DFT results

* PtNb₇ (R3̄m): DFT-r2SCAN ħω_p 5.15 eV, root mean square (RMS) electron velocity on the Fermi surface 5.65 ×10⁵ m/s, ρλ 11.2 ×10⁻¹⁶ Ω m², minimum plasma frequency 5.03 eV, plasma frequency along the direction where it is highest 5.21 eV, ρλ product along the best axis 11.1 ×10⁻¹⁶ Ω m²